DFT results

| Formula | Symmetry | Functional | Energy of mixing from GaTaO4 and GaNbO4 in the P2/c structure [meV/atom] |
|---|---|---|---|
| Ga2 Nb1 O8 Ta1 | P2 | PBEsol | -0.140 |